Computed values

Crystal  Symmetry  Case  Theory  Remark  m$_e$* [m₀]
W2SSe3  -  sheet, +3% uniaxial strain in its plane, at right angles to a shortest lattice vector, other dimensions held  GGA-PBE  -  0.32
ZrSn2HfO8  I-4  -  GGA-PBE  -  0.42
trigonal SbBN$_2$  P-3m1  -  LDA  doubtful  0.66
rhombohedral sodium gold bromide NaAuBr$_2$  R-3m  at 0.5 gigapascals  r²SCAN  -  0.27
cubic perovskite calcium metastannate  -  -  GGA-PBEsol  -  0.22
rhombohedral Ga$_5$PAs$_4$  R3m  ε$_{biax}$ = +1.5% in the (0001) plane, all other strains zero  TPSS  -  0.04
monoclinic chromium(III) oxide chloride  P2/c  -  SCAN  doubtful  2.31
tungsten molybdenum selenide WMoSe$_4$  -  atomically thin sheet, +1% equibiaxial in-plane strain  GLLB-SC  -  0.38
Sc2Ge2Te5  P-3m1  +1% biaxial strain in the (11-20) plane  rev-vdW-DF2  doubtful  0.49
monoclinic Al$_6$P$_5$As  Cm  -  GGA-PBE  doubtful  0.22
monoclinic Al$_4$As$_3$Sb  Cm  ε$_{biax}$ = +1% in the (010) plane, all other strains zero  GGA-PBE  -  0.10
SnPbHf2O6  Amm2  -  GGA-PBEsol  -  0.41
cubic zirconium(IV) iodide  P-43m  -  LDA  doubtful  1.65
SnSiC2  P3m1  -  GGA-PBE  -  0.34
tetragonal hafnium zirconium oxide HfZr$_3$O$_8$  P-4m2  -  GGA-PBE  -  0.88
monoclinic silver bismuth chloride AgBiCl$_4$  C2/m  -  vdW-DF-C09  -  0.73
orthorhombic Y$_3$GeN$_3$O$_2$  Fmm2  -  r²SCAN  -  0.73
ZrSiO4  F-43m  -  r²SCAN  -  0.66
trigonal Rb$_2$CuAsCl$_6$  P-3m1  -  GGA-PBEsol  -  0.57
monoclinic GeSiN$_2$O  Cm  -3% uniaxial deformation along [010]  GGA-PBE  -  0.44
rhombohedral AlB$_3$N$_2$P$_2$  R3m  -  BLYP  -  0.43
trigonal In$_3$Ga$_5$Se$_6$S$_2$  P3m1  (0001) in-plane biaxial strain of +2%  rev-vdW-DF2  doubtful: the gap is so narrow that the bands may be inverted  0.07
rhombohedral cadmium zinc telluride CdZnTe$_2$  R3m  (0001) in-plane biaxial strain of -3.6%  revTPSS  -  0.08
Sn$_3$SSe$_5$  -  atomically thin sheet  LAK  -  0.35